According to r2SCAN on HSE06 geometries, B<sub>Ga</sub>-V<sub>Ga</sub> in wurtzite gallium nitride in P6<sub>3</sub>mc (charge 0, spin 3/2, about C1 symmetry, nucleus: Ga with 4 N at 1.92 to 1.95 Å, 5.44 Å from the atom with the most spin) (remark: the isotropic part lacks core polarization; in a test radical the isotropic part was over 25% off the all-electron value) has an isotropic hf interaction constant a of ⁶⁹Ga of -34.5 MHz and an axial hyperfine coupling constant b of ⁶⁹Ga (with A∥ = a + 2b) of -0.21 MHz.
According to DFT-HSE06, C<sub>O</sub>-N<sub>O</sub> in beta-gallium oxide in C2/m (charge 0, spin 1/2, on the O site with 3 Ga at a mean 1.87 Å and the O site with 3 Ga at a mean 1.87 Å, about Cs symmetry, nucleus: Ga with 3 O at 1.83 to 1.86 Å and 1 C at 2.05 Å, 2.05 Å from the atom with the most spin, mean of 2 alike) (remark: this charge is never the stable one; the isotropic part lacks core polarization) has an isotropic hf interaction constant a of ⁶⁹Ga of 409 MHz and an axial hyperfine coupling constant b of ⁶⁹Ga (with A∥ = a + 2b) of 35.0 MHz.